Computed values

In2N in P3m1 by r2SCAN+rVV10 => formation enthalpy 0.0 eV/atom